Simulation summary

CsSb₂F₁₁ (P2₁/c) / r²SCAN+rVV10 / bulk modulus: 17 GPa
TiFeBN (Cmcm) / r2SCAN / average volume per atom: 8.8 Å³ per atom